Calculated properties

Compound  Case  Theory  Remark  Adsorption energy (negative if bound) [eV]
adsorption structure of N2 on dehydrated a-SiO2 bearing 1.4 free OH nm⁻² and strained, surface-exposed silicon atoms  non-dissociative adsorption, θ = 0.69 nm⁻²  RPBE-D3//r2SCAN+rVV10  the same calculation in r2SCAN+rVV10 missed its lab check; one small patch, and a learned potential made the glass; the surface is metastable, as it has a lower form  -0.20